{"formula": "GaSb", "case": "P atom occupying a Sb lattice site (PSb), charge state q = 0", "xc": "DFT-HSE06", "distance from P to Ga (the 4 nearest Ga) [Å]": 2.45, "stretching force constant between P and Ga (the 4 nearest Ga) [eV/Å²]": 4.6}